DFT results

Formula  Space group  System  Theory  Remark  Surface formation energy [J/m²]  measured
YAlO3  R-3c  (11-20) surface, 7.9 Å film  DFT (PBEsol)  -  1.4  -
chalcopyrite copper indium sulfide(110)  I-42d, #122  film 3.9 angstroms in thickness  r2SCAN meta-GGA  -  0.4  -
ordered In0.8Al0.2P(100)  I-4, #82  film 9.3 angstroms in thickness  PET-OMAD-S (machine-learned potential)  -  1.0  -
ordered Cd0.2Zn0.8Se(100)  I-4m2, #119  film 4.1 angstroms in thickness  DFT-LDA  doubtful: it includes the strain energy of another functional's geometry  0.4  -
intermetallic Ta2ReRu(110)  Fm-3m, #225  film 4.5 angstroms in thickness  DFT (PBEsol)  doubtful: it includes the strain energy of another functional's geometry  2.7  -
dicopper tin trisulfide(010)  Cc, #9  film 5.8 angstroms in thickness  r2SCAN meta-GGA  -  0.5  -
CaV2O6  C2/m  (110) surface, 10.3 Å film  DFT (PBEsol)  -  0.5  -
intermetallic Ti2TaW3(11-20)  P3m1, #156  film 9.0 angstroms in thickness  EAM (force field)  -  2.0  -
tetragonal strontium hafnate(100)  -  film 5.8 angstroms in thickness  SCAN  doubtful: it includes the strain energy of another functional's geometry  1.2  -
intermetallic CoPt2Ni3(100)  C2/m, #12  film 12.8 angstroms in thickness  PET-OMat-S (machine-learned potential)  -  1.4  -
Pb3S2Se  P-3m1  (11-20) surface, 8.4 Å film  MACE-MPA-0 (machine-learned potential)  -  0.2  -
Ba2BiTaO6 (barium bismuth tantalum oxide)  C2/m, #12  (010)-oriented surface, film 6.1 angstroms in thickness  DFT (PBE)  -  0.5  -
CoNiSi2 (cobalt nickel silicide)  Pmn21, #31  (010)-oriented surface, film 15.6 angstroms in thickness  r2SCAN meta-GGA  doubtful: it includes the strain energy of another functional's geometry  2.8  -
PbSb2O6-type strontium metaantimonate(11-20)  P-31m, #162  film 8.1 angstroms in thickness  PET-OMat-S+D3(BJ) (machine-learned potential)  -  1.4  -
intermetallic NiFe(10-11)  R-3m, #166  film 4.3 angstroms in thickness  SevenNet-l3i5 (machine-learned potential)  -  1.5  -
BiSb3Se3Te3(010)  Cm, #8  film 8.3 angstroms in thickness  r2SCAN meta-GGA  doubtful: it includes the strain energy of another functional's geometry  0.2  -
CsYHgSe3 (cesium yttrium mercury selenide)  Cmcm, #63  (110)-oriented surface, film 4.1 angstroms in thickness  PET-MAD-S 1.6 (machine-learned potential)  -  0.4  -
B3 aluminum arsenide(110)  -  film 4.1 angstroms in thickness  PBEsol+D3  -  0.8  -
intermetallic PtCu2Al2(001)  C2/m, #12  film 4.5 angstroms in thickness  DFT (PBE)  -  1.5  -
anatase-type ZrO2  I41/amd  (110) surface, 5.7 Å film  DFT (PBE)  doubtful: it includes the strain energy of another functional's geometry  1.3  ZrO2 (monoclinic, P21/c): mean surface energy = 2.9 J/m² (surface enthalpy, hydrated surface, averaged over facets, calorimetry on nanoparticles)
RbK5Cl6 (rubidium potassium chloride)  C2/m, #12  (010)-oriented surface, film 6.7 angstroms in thickness  DFT (PBE)  doubtful: it includes the strain energy of another functional's geometry  0.3  -
niobium arsenide(100)  I41md, #109  film 6.9 angstroms in thickness  SCAN  doubtful: it includes the strain energy of another functional's geometry  2.4  -
ScCu2GaO4 (scandium copper gallium oxide)  P-3m1, #164  (11-20)-oriented surface, film 4.6 angstroms in thickness  MACE-MPA-0 (machine-learned potential)  -  1.0  -
β-silicon nitride(0001)  -  film 5.9 angstroms in thickness  MS2  doubtful: it includes the strain energy of another functional's geometry  2.9  Si3N4 (phase not stated): mean surface energy = 1.8 J/m² (clean powder surface)
intermetallic LaPtIn(10-10)  P-62m, #189  film 13.2 angstroms in thickness  MACE-MPA-0 (machine-learned potential)  -  1.0  -
bcc tungsten(111)  -  film 4.6 angstroms in thickness  DFT (PBE)  doubtful: it includes the strain energy of another functional's geometry  3.5  W (Im-3m): mean surface energy = 2.9 J/m² (crystal-vapor)
cesium hexafluorostannate(11-20)  P-3m1, #164  film 9.4 angstroms in thickness  DFT (PBEsol)  -  0.3  -
intermetallic Ag4Al(10-11)  R-3m, #166  film 5.0 angstroms in thickness  MACE-MPA-0 (machine-learned potential)  -  0.8  -
Hf4CN2  I-4m2  (100) surface, 6.8 Å film  PET-OMAD-S (machine-learned potential)  -  1.6  -
face-centered cubic titanium(110)  -  film 7.2 angstroms in thickness  PET-OMat-S (machine-learned potential)  -  1.8  Ti (phase not stated): mean surface energy = 1.7 J/m² (high temperature, printed temperature unit doubtful)
MnFeGe2  P21  (100) surface, 13.9 Å film  DFT (PBEsol)  -  1.7  -
ferroelectric lithium niobate(11-20)  -  film 10.1 angstroms in thickness  SevenNet-0 (machine-learned potential)  -  0.9  -